Within HSE06, NaBF4 (Pmn21) is found to have a net spin moment of 0.0 μB/atom.
CdLiSr2 (#225) was studied in r2SCAN, where its net spin moment equals 0.0 μB/atom.
Within r²SCAN+rVV10, K2Pt3 (P63/mmc) is found to have a net spin moment of 0.0 μB/atom.
Within r²SCAN+D4, BiOSe (C2/m) is found to have a net spin moment of 0.0 μB/atom.
F6GdLi3 (#129) was studied in r²SCAN+rVV10 (remark: the magnetic order is undecided), where its net spin moment equals 0.7 μB/atom.
Within HSE06, ordered Rb0.25K0.75Cl (#221) is found to have a net spin moment of 0.0 μB/atom.
Ba2RhIrN2 (I4/mmm) was studied in r²SCAN+rVV10, where its net spin moment equals 0.0 μB/atom.
AsCo3O6 (#146) was studied in r²SCAN+U, where its net spin moment equals 0.0 μB/atom.
Within PBE, Eu2Ir3OsSi4 (#115) is found to have a net spin moment of 0.0 μB/atom.
Within PBE, Fe9Ir7 (#221) is found to have a net spin moment of 0.1 μB/atom.
NiRhZn2 (#225) was studied in r2SCAN, where its net spin moment equals 0.0 μB/atom.
Within r²SCAN+rVV10, CaO4Pt2 (#131) (remark: the magnetic order is undecided) is found to have a net spin moment of 0.1 μB/atom.
Within r2SCAN, MnVMoO6 (Pc) is found to have a net spin moment of 0.7 μB/atom.
Within HSE06, BeSiN2 (P-4m2) is found to have a net spin moment of 0.0 μB/atom.
Within r2SCAN, ordered Zr0.5Ti1.5BeB (#25) is found to have a net spin moment of 0.0 μB/atom.
Bi4La4Pd5 (#215) was studied in r2SCAN, where its net spin moment equals 0.0 μB/atom.
Fe3O6Ti (#8) was studied in r²SCAN+U, where its net spin moment equals 0.4 μB/atom.
Within r2SCAN, Ti2FeOs (Fm-3m) is found to have a net spin moment of 0.0 μB/atom.
Within r2SCAN, vysotskite (PdS) is found to have a net spin moment of 0.0 μB/atom.
OV (#36) was studied in r²SCAN+U+rVV10, where its net spin moment equals 0.0 μB/atom.
Within r2SCAN, Nowotny–Juza CdLiP is found to have a net spin moment of 0.0 μB/atom.
Within r²SCAN+rVV10, H3O3Pu (#173) (remark: the magnetic order is undecided) is found to have a net spin moment of 0.7 μB/atom.
ordered Mg0.5Cd0.5S (#156) was studied in r²SCAN+rVV10, where its net spin moment equals 0.0 μB/atom.
BaF6Ir (#148) was studied in r2SCAN (remark: the magnetic order is undecided), where its net spin moment equals 0.1 μB/atom.
NpNiB4 (Pbam) was studied in PBEsol (remark: the magnetic order is undecided), where its net spin moment equals 0.5 μB/atom.
PrCoGe (P4/nmm) was studied in r2SCAN (remark: 4f moments left out), where its net spin moment equals 0.0 μB/atom.
Within r2SCAN, Al8LaRe4 (#139) is found to have a net spin moment of 0.0 μB/atom.
defect chalcopyrite Ga2HgTe4 (#82) was studied in r2SCAN, where its net spin moment equals 0.0 μB/atom.
Ag2Br3Cs (#63) was studied in r²SCAN+rVV10, where its net spin moment equals 0.0 μB/atom.
Cs2H6Si (#225) was studied in r2SCAN, where its net spin moment equals 0.0 μB/atom.
Within r2SCAN, VBr2Cl (Fddd) is found to have a net spin moment of 0.0 μB/atom.
CaCu2S2 (#160) was studied in HSE06, where its net spin moment equals 0.0 μB/atom.